Simulation summary

Q: What does LDA give for a neutral F interstitial in Cd2ZnS2Se in P3m1 (24-atom cell, from the pure elements) (remark: doubtful: it includes the strain energy of another functional's geometry)?
A: The E<sub>form</sub> is -2.12 eV.